compound & symmetry & functional & E_f [eV/atom] \\
\hline
rhombohedral CrLi3O3H3 & R3 & HSE06 & -1.01 \\